1. As dangling bond (backed by one As, one Ga and one In) with added F near the interface of Al2O3 on As-terminated In0.5Ga0.5As(001), 1.3 Å inside In0.5Ga0.5As from interface 2, where its bottom As-terminated (001) surface meets Al2O3: HISS (remark: one site in one model; one charge is only metastable; a lower structure may be missing; the passivant doesn't stay bonded at the defect; the defect moves or rebonds away from this site; a nearby site is lower; a lower state of another sort isn't counted; the same calculation in HSE06 missed its lab check) thermodynamic charge transition level ε(0/-1) referenced to the In0.5Ga0.5As valence band maximum -0.17 eV